r2SCAN+rVV10 predicts that the (110) face of tetragonal Ag$_{2}$InAlTe$_{4}$ [I-4] (top layer AgAlTe$_{2}$, then Te and, on the other side, top layer Te, then AgIn) has a surface energy γ̄ (mean of top and bottom surfaces) of 0.41 J m⁻² and an average of the principal surface stresses (mean of both faces, tension positive) of 0.6 N/m.
r2SCAN with HSE06 band edges gives a Si-on-Ga substitution in tetragonal Ag$_{2}$GaBS$_{4}$ [I-4] an ε(−1/+1) − E$_{v}$ of 2.04 eV and an E$_{c}$ − ε(−1/+1) of 0.78 eV.
DFT-HSE06 gives a F-on-O substitution in orthorhombic magnesium diselenite [Pbcn] (Wyckoff position 8d at (0.19, 0.21, 0.16)) an ε(0/+1) − E$_{v}$ of 2.21 eV, an E$_{c}$ − ε(0/+1) of 2.18 eV, an ε(−1/0) − E$_{v}$ of 2.73 eV and an E$_{c}$ − ε(−1/0) of 1.67 eV.
r2SCAN+rVV10 with HSE06 band edges predicts that a Te vacancy in orthorhombic KNaTe [Pnma] (remark: further charges may be stable) has a zero-phonon transition energy for electron capture by the q = +2 defect of 1.84 eV, a structural relaxation energy after a defect of charge +2 captures an electron of 0.57 eV, an avg. phonon energy (e⁻ capture at q = +2) of 16 meV, a lower bound on the Huang–Rhys factor S for electron capture in charge state +2 of 35.5, a classical electron capture barrier for charge state +2 of 0.71 eV and a peak photon energy emitted if electron capture by the +2 charge state is radiative of 1.27 eV.